Simulation summary

MgGaAlO$_4$ [Imma, No. 74], neutral Vac$_\text{Ga}$ defect, simulation box of 28 atoms by DFT (PBE) → total magnetization of the cell 3 Bohr magnetons, max. atomic spin moment m$_s$ 0.366 Bohr magnetons
lithium cesium chromate (110) [F$\bar{4}$3m, No. 216], film thickness 8.7 Å by DFT (PBE) (remark: doubtful) → ionization potential (IP) 6.32 eV
Bi4ZnCdS8 [I-4] by PBE0@PBE (remark: doubtful: the step to a band edge, which was taken from another method's bands, may not hold here) → calculated band gap E$_g$ 2.42 eV
In$_2$GaTe$_3$ (100) [Immm, No. 71], film thickness 8.7 Å by DFT (r2SCAN) → vacuum work function 4.73 eV
L12 Pd$_3$Sn [Pm$\bar{3}$m, No. 221], Sb$_\text{Sn}$ defect, site fraction 1/8 by DFT (r2SCAN) → a-axis length 4.008 angstrom, mean dopant–neighbour distance over the 12 closest atoms 2.833 angstrom, volume change per atom -0.034 %
HfNbC$_2$ (11$\bar{2}$0) [R$\bar{3}$m, No. 166], film thickness 6.4 Å by DFT (PBE) → average DOS within approximately ±0.2 eV of the Fermi level 0.430 states/eV per atom
TeSe [P4/mmm, No. 123] by DFT (r2SCAN) → average DOS within approximately ±0.4 eV of the Fermi level 0.581 states/eV per atom
titanium diantimonide (101) [I4/mcm, No. 140], film thickness 6.5 Å by DFT (r2SCAN) (remark: doubtful: it includes the strain energy of another functional's geometry) → surface energy 0.92 J/m²
hexagonal gallium monotelluride, two-dimensional crystal, 1L by rev-vdW-DF2 → electron affinity χ 4.05 eV
HgMg4ZnS4Se2 [Cm] by PET-OMAD-S (machine-learned potential) → V/N 23.5 Å^3/atom
GaAlSe$_3$ (010) [Cc, No. 9], film thickness 13.7 Å by HSE06@PBE → electron affinity χ 4.27 eV
BiVN$_2$F$_2$ (010) [Cmmm, No. 65], film thickness 3.8 Å by DFT (PBE) → average DOS within approximately ±0.2 eV of the Fermi level 0.660 states/eV per atom, spin polarization around the Fermi energy 38.64 %, max. atomic spin moment m$_s$ 0.746 Bohr magnetons
chernovite (yttrium orthoarsenate) by DFT (LDA) → elastic tensor component C$_{44}$ 60.68 GPa, Poisson's ratio ν$_H$ in the Hill approximation 0.330, polycrystalline P-wave velocity 6.732 km s⁻¹, polycrystalline transverse sound velocity 3.394 km s⁻¹, Debye temperature from elastic constants 484.5 K
ordered Cd$_{0.5}$Zn$_{0.5}$S [P6$_3$mc, No. 186], neutral Cd$_\text{Zn}$ defect, 32-atom cell, μ$_i$ = μ$_i$(pure element) by PET-MAD-S 1.6 (machine-learned potential) → defect formation enthalpy ΔH$_f$ 0.31 eV
AlBN$_2$ (11$\bar{2}$0) [R3m, No. 160], film thickness 5.7 Å by PW91 → ionization potential (IP) 5.34 eV
CuHfTiSb$_3$ [Pmm2, No. 25], neutral Hf$_\text{Ti}$ defect, 24-atom cell, μ$_i$ = μ$_i$(pure element) by DFT (LDA) (remark: doubtful: it includes the strain energy of another functional's geometry) → defect formation enthalpy ΔH$_f$ -0.16 eV
In9Ga3Se9Te2S [P31m] by PBE+D3(BJ) → calculated density 5.385 g/cm³, mean nearest-neighbour (NN) spacing 2.618 angstrom, a-axis length 6.925 angstrom, unit-cell parameter c 16.64 angstrom, avg. distance from S to its 3 NNs 2.518 angstrom, avg. distance from Te to its 3 NNs 2.810 angstrom
NbW$_2$MoSe$_8$ [Imm2, No. 44], P$_\text{Se}$ defect (site 1 of 4), with 6.25% phosphorus by optB88-vdW (remark: doubtful) → average DOS within approximately ±0.4 eV of the Fermi level 0.399 states/eV per atom
SnPbFeTaO$_6$ [F$\bar{4}$3m, No. 216] by DFT (r2SCAN) (remark: not the ground state) → net magnetic moment μ 0.50 μB/atom
indium monophosphide, (110) surface slab, t ≈ 10 Å, outermost In atoms replaced with B by DFT (PBE) (remark: doubtful) → average DOS within approximately ±0.2 eV of the Fermi level 0.578 states/eV per atom
ordered In$_{0.4}$Ga$_{0.4}$Al$_{0.2}$P$_{0.8}$As$_{0.2}$ [Cm, No. 8] by PET-OMat-S+D3(BJ) (machine-learned potential) → polycrystalline P-wave velocity 5.319 km s⁻¹, polycrystalline transverse sound velocity 2.973 km s⁻¹, Debye temperature from elastic constants 348.3 K
ordered W$_{0.5}$Mo$_{0.5}$S$_{0.5}$Se$_{1.5}$ [P3m1, No. 156], neutral Vac$_\text{Se}$ defect (site 2 of 3), simulation box of 24 atoms by HSE03 → calculated largest energy gap near the Fermi level 0.643 eV, calculated energy of the lowest unoccupied state relative to the highest occupied state 0.643 eV
type-VIII clathrate elemental silicon, neutral Vac$_\text{Si}$ defect (site 4 of 4), simulation box of 46 atoms by HSE06@PBE → calculated largest energy gap near the Fermi level 0.918 eV, calculated energy of the lowest unoccupied state relative to the highest occupied state 0.918 eV [experiment: undoped Si (cubic, Fd-3m): band gap = 1.11 eV]
rutile-type ruthenia (001), film thickness 6.2 Å by DFT (r2SCAN) → mean nearest-neighbour (NN) spacing 1.861 angstrom, slab thickness between the outermost nuclei 4.571 angstrom, shortest interatomic distance d$_{min}$ 1.826 angstrom